Calculated properties

compound  case  functional  remark  result
amorphous SiO2 with 4.1 OH per nm²  reaction O-H* + (O)2Hf(C5H5)(NMe2)* → (O)3Hf(C5H5)* + HNMe2 (later ligand exchange; following O-H* + HfCp(NMe2)3 → O-Hf(C5H5)(NMe2)2* + HNMe2 and then O-H* + O-Hf(C5H5)(NMe2)2* → (O)2Hf(C5H5)(NMe2)* + HNMe2; the grafted Hf is bonded to two O of the surface), 1.45 nm² cell  ωB97M-V//r2SCAN+rVV10  r2SCAN+rVV10 missed its lab check on barriers; a lower path may exist; may be largely strain; one patch of a glass that a learned potential made  Ea 2.35 eV; reverse barrier height with respect to the products in their adsorbed state 3.57 eV
Si(100)-(2×1), with one H on each dimer atom  reaction Si-H* + MgCp2 → Si-Mg(C5H5)* + CpH (ligand exchange on a hydrogen-ended surface), 1.18 nm² cell  ωB97M-V//r2SCAN+rVV10  not checked against measurements  transition-state energy relative to the adsorbed state 1.67 eV; transition state energy with respect to the isolated reactants 1.07 eV; reverse barrier height with respect to the products in their adsorbed state 0.90 eV; effective energy barrier including the desorption step (largest climb from any state to any later state) 1.67 eV